First-principles data

Compound  Space group  Functional  Result
TlH2PO3  Pna21  r2SCAN  C11 25.4 GPa; C12 7.8 GPa; C13 8.9 GPa; C22 23.9 GPa; C23 9.1 GPa; C33 16.0 GPa
Mg3B7O13F  R3c  r2SCAN  C11 306 GPa; C12 85.1 GPa; C13 66.7 GPa; C33 231 GPa; C44 96.7 GPa; C14 -8.2 GPa
indium monosulfide  P6̄m2  r2SCAN+rVV10 and r2SCAN  C11 82.3 GPa; C12 29.7 GPa; C13 13.8 GPa; C33 34.1 GPa; C44 11.1 GPa
MnTiVSe2S2  Cm  r2SCAN and PBEsol+U  C11 109 GPa; C12 39.1 GPa; C13 32.6 GPa; C22 130 GPa; C23 34.5 GPa; C33 118 GPa
TaFeRuAl  F4̄3m  r2SCAN  C11 445 GPa; C12 148 GPa; C44 148 GPa
CaAl₂As₂O₇  R32  r2SCAN  C11 154 GPa; C12 74.6 GPa; C13 30.1 GPa; C33 120 GPa; C44 16.1 GPa; C14 4.2 GPa
C₂H₄AgN₅O₅  Cc  r2SCAN+rVV10 and r2SCAN  C11 84.3 GPa; C12 33.2 GPa; C13 8.6 GPa; C22 30.9 GPa; C23 18.3 GPa; C33 33.7 GPa
soluble anhydrite (calcium sulfate)  P6₂22  r2SCAN  C11 110 GPa; C12 38.6 GPa; C13 37.8 GPa; C33 152 GPa; C44 33.8 GPa